Q: What does r2SCAN with semicore states give for an O atom (bonded to 2 Ga and 1 Zn at 1.81 to 1.99 Å) in non-crystalline Ga-Zn oxide of metal composition Ga:Zn = 2:1 (defect-free quenched configuration #5) (remark: such values missed their lab check; a learned potential made the glass)?
A: The quadrupole coupling C_Q of ¹⁷O is 5.30 MHz.